Computed values

tetragonal tungsten silicide (WSi2) (space group I4/mmm, #139), vacancy-mediated beryllium diffusion, substitutional on the Si site, paired with V_Si
functional: r²SCAN
beryllium Bader net charge in the minimum-energy state: 1.49 e
magnetic moment of Be in the lowest-energy state: 0 μ_B
ΔV_rel (ground state): -4.7 Å³
minimum Be-Si distance in the ground state: 2.48 Å
minimum Be-W distance in the ground state: 2.61 Å

orthorhombic rhodium monosilicide (RhSi) (space group Pnma, #62), vacancy-mediated beryllium diffusion, replacing silicon, paired with a silicon vacancy, b the shortest and c the longest axis
functional: r²SCAN
Bader atomic charge of beryllium in the transition-state configuration: 1.56 e
μ(Be) at the transition state: 0 μ_B
relaxation volume at the saddle point: -5.4 Å³
shortest Be-Rh interatomic distance at the saddle point: 2.19 Å
shortest Be-Si interatomic distance at the saddle point: 2.40 Å